trigonal MgBeZn₂Se₄ (space group No. 156) by r2SCAN -> average volume per atom 22 Å³ per atom
B19 MoIr (space group No. 51), -2% axial strain in the [001] direction by HSE06 (remark: doubtful) -> strain energy 10.15 meV/atom
rhombohedral InAl₃As₂Sb₂ (space group No. 160), under biaxial strain of +3% in the (0001) plane by HSE06 -> average volume per atom 29 Å³ per atom
Al2C (space group P63/mmc) by HSE06 -> theoretical energy band gap 0.4 eV